Calculated properties

[DFT-PBEsol] a 5-atom Re cluster on Ti(0001), lowest heaped or upright form (remark: the program warned about an electronic state; the slab's magnetism may be an artefact): minimum intra-cluster Re-Re bond length = 2.37 Å, minimum distance to surface Ti atoms = 2.36 Å, μ_spin(cluster), Hirshfeld = 0.0 μB, cluster–support adhesion energy, E_adh (gas-phase cluster fixed in the adsorbed geometry as reference, positive for binding) = 21.04 eV